First-principles data

dhcp aluminum, (0001) surface, 11.6 Å film
functional: PBE+D3
electronic DOS in a window of about ±0.2 eV centered on the Fermi energy: 0.465 states/eV per atom

nickel, thin film exposing the (10$\bar{1}$0) face, about 9 Å thick, with Pt for the outermost Ni
functional: revPBE
electronic DOS in a window of about ±0.2 eV centered on the Fermi energy: 1.703 states/eV per atom
spin polarization P close to the Fermi level: -67.55 %
largest atomic spin magnetic moment: 0.748 μB

monoclinic Ta$_2$PdS$_6$ (C2/m, no. 12), free-standing 2D crystal, 2 layers
functional: GGA-PBE
electronic DOS in a window of about ±0.2 eV centered on the Fermi energy: 0.142 states/eV per atom

Heusler TiRu$_2$Al (Fm$\bar{3}$m, no. 225)
functional: GGA-PBEsol
electronic DOS in a window of about ±0.2 eV centered on the Fermi energy: 0.878 states/eV per atom
average v$_F$: 3.384 10⁵ m/s